PBEsol on HSE06 geometries run on cubic GaP, Mg–Mg complex (Mg_{Ga}–Mg_{Ga}), charge -1, spin 1/2, about C2v symmetry, nucleus: Mg with 4 P at 2.45 to 2.49 Å, part of the defect, 2.49 Å from the atom with the most spin, mean of 2 alike (remark: probably depends on the cell's size; the isotropic part lacks core polarization) finished: A_iso(²⁵Mg) = 0.82 MHz, ²⁵Mg axial hyperfine parameter b (A∥ = a + 2b) = -0.64 MHz
hybrid DFT (HSE06) run on rock-salt MgO, vacancy–Li complex (Vac_{Mg}–Li_{Mg}), charge -1, spin 1, about C2v symmetry, nucleus: Mg with 6 O at 2.02 to 2.20 Å, 2.2 Å from the atom with the most spin, mean of 2 alike (remark: the isotropic part lacks core polarization) finished: A_iso(²⁵Mg) = 2.29 MHz, ²⁵Mg axial hyperfine parameter b (A∥ = a + 2b) = -0.52 MHz
r2SCAN on HSE06 geometries run on wurtzite GaN (P63mc), Mg–Be complex (Mg_{Ga}–Be_{Ga}), charge -1, spin 1/2, about C1 symmetry, nucleus: Mg with 4 N at 2.01 to 2.21 Å, part of the defect, 2.21 Å from the atom with the most spin (remark: the isotropic part lacks core polarization) finished: A_iso(²⁵Mg) = 3.71 MHz, ²⁵Mg axial hyperfine parameter b (A∥ = a + 2b) = -1.76 MHz
PBEsol on HSE06 geometries run on 4H-SiC (P63mc), Mg on Si's site next to Mg on Si's site, 4H polytype, charge 0, spin 2, on the hexagonal site of Si and the quasi-cubic site of Si, about C1 symmetry, nucleus: Mg with 4 C at 2.06 to 2.13 Å, part of the defect, 2.06 Å from the atom with the most spin (remark: a state with opposed spins is lower; the ground state is unsure; the isotropic part lacks core polarization) finished: A_iso(²⁵Mg) = 1.77 MHz, ²⁵Mg axial hyperfine parameter b (A∥ = a + 2b) = 0.47 MHz
r2SCAN on HSE06 geometries run on HfZrO4 (Pc), Mg on Hf's site next to a vacancy of O, polar orthorhombic phase, Hf and Zr in alternate (001) planes, charge +1, spin 1/2, on the O site with 2 Hf and 1 Zr at a mean 2.11 Å, about C1 symmetry, nucleus: Mg with 6 O at 2.06 to 2.31 Å, part of the defect, 2.21 Å from the atom with the most spin (remark: this charge is never the stable one; the isotropic part lacks core polarization) finished: A_iso(²⁵Mg) = 1.67 MHz, ²⁵Mg axial hyperfine parameter b (A∥ = a + 2b) = -0.24 MHz
DD-PBE0 on HSE06 geometries run on wurtzite AlN, Mg–Mg complex (Mg_{Al}–Mg_{Al}), charge +1, spin 3/2, about C1 symmetry, nucleus: Mg with 4 N at 1.97 to 2.13 Å, part of the defect, 2.05 Å from the atom with the most spin (remark: the isotropic part lacks core polarization) finished: A_iso(²⁵Mg) = 5.04 MHz, ²⁵Mg axial hyperfine parameter b (A∥ = a + 2b) = -0.72 MHz
hybrid DFT (HSE06) run on polar orthorhombic HfO2 (Pca21), Sc–Mg complex (Sc_{Hf}–Mg_{Hf}), charge 0, spin 1/2, about C1 symmetry, nucleus: Mg with 7 O at 1.98 to 2.43 Å, part of the defect, 2.43 Å from the atom with the most spin (remark: a lower, rearranged state exists; the electron may be partly the host's own; the isotropic part lacks core polarization) finished: A_iso(²⁵Mg) = 0.93 MHz, ²⁵Mg axial hyperfine parameter b (A∥ = a + 2b) = -0.24 MHz
DD-PBE0 on HSE06 geometries run on cubic diamond (C), H–Mg complex (H_{i}–Mg_{C}), charge +1, spin 1, about C3v symmetry, nucleus: Mg with 1 H at 1.58 Å and 10 C at 1.82 to 2.59 Å, part of the defect, 1.82 Å from the atom with the most spin (remark: the isotropic part lacks core polarization) finished: A_iso(²⁵Mg) = 14.2 MHz, ²⁵Mg axial hyperfine parameter b (A∥ = a + 2b) = 3.19 MHz
PBEsol on HSE06 geometries run on BN (F-43m), Mg on B's site next to Si on B's site, charge +1, spin 1/2, about Cs symmetry, nucleus: Mg with 4 N at 1.82 to 1.85 Å, part of the defect, 1.84 Å from the atom with the most spin (remark: the isotropic part lacks core polarization) finished: A_iso(²⁵Mg) = 2.45 MHz, ²⁵Mg axial hyperfine parameter b (A∥ = a + 2b) = -2.82 MHz
r2SCAN on HSE06 geometries run on sapphire (Al2O3), Zn–Mg complex (Zn_{Al}–Mg_{Al}), charge +1, spin 3/2, about C1 symmetry, nucleus: Mg with 6 O at 1.93 to 2.33 Å, part of the defect, 2.33 Å from the atom with the most spin (remark: the isotropic part lacks core polarization) finished: A_iso(²⁵Mg) = 0.95 MHz, ²⁵Mg axial hyperfine parameter b (A∥ = a + 2b) = -0.21 MHz